Calculated properties

We ran r2SCAN on a substitutional silicon impurity at the arsenic site (SiAs) (site 2 of 4) in In5AlP2As4 in Pm, #6 (1/8 substitution) and found that its energy of substitution is 1.80 eV.
When a substitutional germanium impurity at the antimony site (GeSb) in SrZn2Sb2 in P-3m1, #164 (1/12 substitution) is calculated with PET-OMat-S (machine-learned potential), the energy of substitution is 0.64 eV.
We ran PBEsol on a substitutional bismuth impurity at the tellurium site (BiTe) in AgAlTe2 in R-3m, #166 (1/14 substitution) and found that its energy of substitution is 1.13 eV.
We ran PBEsol on a substitutional tellurium impurity at the arsenic site (TeAs) in ordered KBeAs0.5P0.5 in P-6m2, #187 (1/4 substitution) and found that its energy of substitution is 0.57 eV.
We ran PBEsol on a substitutional boron impurity at the silicon site (BSi) (site 4 of 5) in SnSi5Ge6 in Pm, #6 (1/10 substitution) (remark: doubtful: it includes the strain energy of another functional's geometry) and found that its energy of substitution is 0.90 eV.
When a substitutional palladium impurity at the platinum site (PdPt) in L1₁-ordered PtCu (1/16 substitution) is calculated with PBEsol, the energy of substitution is 0.13 eV.
We ran PBEsol+D3 on a substitutional gallium impurity at the silicon site (GaSi) in β-cristobalite SiO2 in I-42d, #122 ((001)-oriented, in-plane biaxial strain of +1%, 1 of 8 sites doped) and found that its energy of substitution is 5.54 eV.
When a substitutional bromine impurity at the oxygen site (BrO) in montroydite (HgO) (1/16 substitution) is calculated with r2SCAN+D4 (remark: doubtful: it includes the strain energy of another functional's geometry), the energy of substitution is 1.40 eV.
When a substitutional platinum impurity at the nickel site (PtNi) in CoNiSi4 in P4/mmm, #123 (1/4 substitution) is calculated with AM05 (remark: doubtful: it includes the strain energy of another functional's geometry), the energy of substitution is 0.41 eV.
We ran SevenNet-l3i5 (machine-learned potential) on a substitutional nitrogen impurity at the carbon site (NC) in Sr2Sc2CAs2 in P-6m2, #187 (1/4 substitution) (remark: doubtful: it relaxed to a cell whose proportions differ from the given one's by over 8%) and found that its energy of substitution is -2.68 eV.
We ran PBE on Cd substituting for Fe (site 1 of 2) in LaBiFe2O6 in R3 (1 in 6) and found that its energy of substitution is 1.68 eV.
When a substitutional antimony impurity at the selenium site (SbSe) in ordered GaTe0.25Se0.25S0.5 in P3m1, #156 (1/4 substitution) is calculated with PBE+D3(BJ), the energy of substitution is 1.93 eV.
When Zr substituting for Sc in ScTaMo4 in F-43m (1 in 4) is calculated with PBE, the energy of substitution is -0.25 eV.
We ran PBE on Au substituting for Ni in RuNiAl2 in Fm-3m (1 in 8) and found that its energy of substitution is 1.09 eV.
When a substitutional bismuth impurity at the tin site (BiSn) in ordered Sn0.5Ge0.25Si0.25O2 in C2/m, #12 (1/6 substitution) is calculated with LDA, the energy of substitution is 3.54 eV.
When a substitutional cadmium impurity at the aluminum site (CdAl) in Ga2AlN2As in P3m1, #156 (1/4 substitution) is calculated with PBE (remark: doubtful: it includes the strain energy of another functional's geometry), the energy of substitution is 1.66 eV.
When a substitutional nitrogen impurity at the oxygen site (NO) (site 2 of 4) in Sr3Hf2TaO9 in P4/mmm, #123 (1/18 substitution) is calculated with r2SCAN, the energy of substitution is 2.20 eV.
We ran SevenNet-0 (machine-learned potential) on a substitutional zirconium impurity at the yttrium site (ZrY) in MgYAg in P31m, #157 (1/9 substitution) and found that its energy of substitution is 0.83 eV.
When a substitutional sulfur impurity at the nitrogen site (SN) in HfN in P63/mmc, #194 ((0001)-oriented, in-plane biaxial strain of -3%, 1 of 18 sites doped) is calculated with rev-vdW-DF2 (remark: doubtful: it includes the strain energy of another functional's geometry), the energy of substitution is 3.47 eV.
When a substitutional chlorine impurity at the sulfur site (ClS) (next to 2 Ga and 1 In) in ordered In0.5Ga0.5S in Pmn21, #31 (1/16 substitution) is calculated with PBE (remark: doubtful: it includes the strain energy of another functional's geometry), the energy of substitution is 0.63 eV.
When Pb substituting for Ga in InGaZnO4 in R3m (1 in 4) is calculated with PET-OMat-S (machine-learned potential), the energy of substitution is 3.68 eV.
We ran LDA on a substitutional platinum impurity at the cobalt site (PtCo) in CoSi2 in R-3m, #166 ((111)-oriented, in-plane biaxial strain of -1%, 1 of 8 sites doped) (remark: doubtful: it includes the strain energy of another functional's geometry) and found that its energy of substitution is 0.47 eV.
When a substitutional silicon impurity at the gallium site (SiGa) in calcite-type GaBO3 (1/8 substitution) is calculated with PBEsol, the energy of substitution is 0.94 eV.
When a substitutional antimony impurity at the sulfur site (SbS) (site 4 of 4) in ordered W0.5Mo0.5S2 in R3m, #160 (1/16 substitution) is calculated with MACE-MPA-0+D3(BJ) (machine-learned potential), the energy of substitution is 2.09 eV.